Simulation summary

According to r2SCAN with HSE06 band edges, the point defect Sr<sub>Ag</sub> in Ag<sub>2</sub>VO<sub>2</sub>(AsO<sub>4</sub>) (space group No. 2) (Wyckoff position 2i (0.31, 0.6, 0.65), at the chemical potential limit that most favours the defect) (remark: further charges may be stable) has a defect formation energy E^f for a mid-gap Fermi level of 0.90 eV.
At the hybrid DFT (HSE06) level, the point defect Cl<sub>O</sub> in La<sub>6</sub>WO<sub>12</sub> (space group No. 148) (frac. coords [0.04, 0.86, 0.89], Wyckoff symbol 18f) shows a trap level E<sub>t</sub> − E<sub>v</sub> (0/1+) of 3.59 eV and a trap depth E<sub>c</sub> − E<sub>t</sub> (0/1+) of 0.98 eV.
At the hybrid DFT (HSE06) level, a random alloy of La2NiPt0.75Mn0.25O6 (space group P21/c) shows a calculated energy band gap of 2.9 eV.
According to r2SCAN with HSE06 band edges, the point defect Ni<sub>Zr</sub> in t-zirconium dioxide (remark: further charges may be stable) has a trap level E<sub>t</sub> − E<sub>v</sub> (3−/2−) of 4.84 eV, a trap depth E<sub>c</sub> − E<sub>t</sub> (3−/2−) of 0.87 eV, a trap level E<sub>t</sub> − E<sub>v</sub> (4−/3−) of 5.20 eV and a trap depth E<sub>c</sub> − E<sub>t</sub> (4−/3−) of 0.51 eV.
According to DFT (r2SCAN), the point defect F<sub>O</sub> in cubic yttria has a metastable trap level E<sub>t</sub> − E<sub>v</sub> (0/1+) of 4.30 eV and a metastable trap level E<sub>t</sub> − E<sub>v</sub> (1−/0) of 4.33 eV.
At the DFT (r2SCAN) level, the (1 0 2) surface of Ca<sub>3</sub>MgO<sub>4</sub> (space group No. 47) (Ca<sub>3</sub>MgO<sub>4</sub> termination above Ca<sub>3</sub>MgO<sub>4</sub>, from the bulk band edges) shows an ionization energy of 4.5 eV.
At the hybrid DFT (HSE06) level, the (100) surface of CaMoSiO5 (space group C2/c) (ending in O over O and CaMoSiO, from the bulk band edges) shows an electron affinity of 4.0 eV.
At the DFT (r2SCAN) level, the (010) surface of Ge5Si11 (space group P1) (ending in Ge over Si and Ge) shows a WF of 4.8 eV.
At the DFT (r2SCAN) level, the (100) surface of Mg3V2Al18 (space group Fd-3m) (ending in 2 Al over 4 Al (out of MgAl4) and 2 Al) shows a WF of 4.6 eV.
According to DFT (r2SCAN), the (1 0 1) surface of CaIr<sub>2</sub>Si<sub>2</sub> (space group No. 139) (Si termination above Ir) has a WF of 4.7 eV.
According to DFT (r2SCAN), the (10-12) surface of SrCuAs (space group No. 194) (CuAs termination above 2 Sr) has a surface energy γ of 0.8 J/m2.
According to DFT (r2SCAN), Ga and Mn on each other's sites in Heusler Ru2MnGa (space group Fm-3m) (charge: 0) has an E<sub>f</sub> (close antisite pair) of 1.01 eV.